- MgZr₃ (space group I4/mmm, #139): DFT (r2SCAN) (remark: without LO-TO splitting) highest zone-center phonon frequency 268 cm⁻¹
- RhPd₂Sn (space group P4/mmm, #123), on the lattice of RhNi2Sn: HSEsol (remark: without LO-TO splitting) highest zone-center phonon frequency 306 cm⁻¹
- ZrReSn₂S₈ (space group C2/m, #12): DFT (r2SCAN) (remark: without LO-TO splitting) highest zone-center phonon frequency 356 cm⁻¹
- MgAu2F8 (space group C2/m): HSE06+D3(BJ) (remark: without LO-TO splitting) highest zone-center phonon frequency 639 cm⁻¹
- Cs2ThBr5I (space group I4mm), -0.8% uniaxial strain along [100]: DFT (r2SCAN) (remark: without LO-TO splitting) highest zone-center phonon frequency 189 cm⁻¹
- AgGa₄AlS₈ (space group P4̄2m, #111): DFT-PBEsol (remark: without LO-TO splitting) highest zone-center phonon frequency 435 cm⁻¹
- BaPbSe₂ (space group P6₃/mmc, #194), on the lattice of BaCaSe2: hybrid DFT (HSE06) (remark: without LO-TO splitting) highest zone-center phonon frequency 181 cm⁻¹
- Sc₂Ru₂Al (space group Immm, #71), +1.6% biaxial strain in the (001) plane: hybrid DFT (HSE06) (remark: without LO-TO splitting) highest zone-center phonon frequency 340 cm⁻¹
- Ra2YMoO6 (space group Fm-3m), +0.75% biaxial strain in the (001) plane: PET-MAD-S 1.6 (machine-learned potential) (remark: without LO-TO splitting) highest zone-center phonon frequency 652 cm⁻¹
- AlSBr (space group C2/m, #12): rev-vdW-DF2 (remark: without LO-TO splitting) highest zone-center phonon frequency 487 cm⁻¹
- CsBiS₂ (space group R3m, #160): DFT (r2SCAN) (remark: without LO-TO splitting) highest zone-center phonon frequency 252 cm⁻¹
- SiTe (space group Cmc2₁, #36), -3% biaxial strain in the (010) plane: rev-vdW-DF2 (remark: without LO-TO splitting) highest zone-center phonon frequency 517 cm⁻¹
- Ti₂AgCuGa₂ (space group P6̄m2, #187), at 12 GPa: hybrid DFT (HSE06) (remark: without LO-TO splitting) highest zone-center phonon frequency 304 cm⁻¹
- Sr₄S₂BrCl₃ (space group Cm, #8): DFT-PBEsol (remark: without LO-TO splitting) highest zone-center phonon frequency 230 cm⁻¹
- MgZnIn2F6 (space group Fm-3m): hybrid DFT (HSE06) (remark: without LO-TO splitting) highest zone-center phonon frequency 455 cm⁻¹
- Zr₂Pt₂Se₇Te (space group P3m1, #156): r2SCAN+rVV10 (remark: without LO-TO splitting) highest zone-center phonon frequency 263 cm⁻¹
- Mg₂Zn₂S₃Se (space group P3m1, #156): DFT (LDA) (remark: without LO-TO splitting) highest zone-center phonon frequency 401 cm⁻¹
- InAl₄Sb₅ (space group I4̄, #82): DFT (r2SCAN) (remark: without LO-TO splitting) highest zone-center phonon frequency 310 cm⁻¹
- Pb₇Sn₃ (space group C2/m, #12), +1% biaxial strain in the (001) plane: DFT (r2SCAN) (remark: without LO-TO splitting) highest zone-center phonon frequency 75 cm⁻¹
- RuGa₂ (space group Fddd, #70): DFT-PBEsol (remark: without LO-TO splitting) highest zone-center phonon frequency 298 cm⁻¹
- HgHfPd (space group P4/nmm, #129), on the lattice of MgHfPd: SevenNet-l3i5 (machine-learned potential) (remark: without LO-TO splitting) highest zone-center phonon frequency 162 cm⁻¹
- SnSe (space group Fmm2, #42), at 2 GPa: rVV10 (remark: without LO-TO splitting) highest zone-center phonon frequency 158 cm⁻¹
- TiZrTa₂Si₂ (space group I4mm, #107): MACE-MPA-0 (machine-learned potential) (remark: without LO-TO splitting) highest zone-center phonon frequency 347 cm⁻¹
- NaHTe (space group P2₁/m, #11): MACE-MPA-0 (machine-learned potential) (remark: doubtful: it relaxed to a cell whose proportions differ from the given one's by over 8%; without LO-TO splitting) highest zone-center phonon frequency 2043 cm⁻¹
- FeRhCoSi (space group F4̄3m, #216): HISS (remark: without LO-TO splitting) highest zone-center phonon frequency 296 cm⁻¹
- Cu₂HgSiSe₂Te₂ (space group Fmm2, #42): DFT-PBEsol (remark: without LO-TO splitting) highest zone-center phonon frequency 372 cm⁻¹
- MoPt2-type WPt₂, at 8 GPa: PET-OMAD-S (machine-learned potential) (remark: without LO-TO splitting) highest zone-center phonon frequency 198 cm⁻¹
- Hg₅S₄Se (space group I4/mmm, #139): DFT-PBEsol (remark: without LO-TO splitting) highest zone-center phonon frequency 241 cm⁻¹
- Sr₂CuO₃ (space group Immm, #71), +2.4% biaxial strain in the (001) plane: optB88-vdW (remark: without LO-TO splitting) highest zone-center phonon frequency 489 cm⁻¹
- Nb₄Rh₄Sn₃Sb (space group P4̄3m, #215), on the lattice of Nb4Rh4Bi3Sb: MACE-MPA-0 (machine-learned potential) (remark: without LO-TO splitting) highest zone-center phonon frequency 189 cm⁻¹
- YCu₂Al₃ (space group P6/mmm, #191), +3% shear strain between [0001] and [11-20]: DFT-PBEsol (remark: without LO-TO splitting) highest zone-center phonon frequency 472 cm⁻¹
- VCu3 (space group Fm-3m): MACE-MPA-0 (machine-learned potential) (remark: without LO-TO splitting) highest zone-center phonon frequency 217 cm⁻¹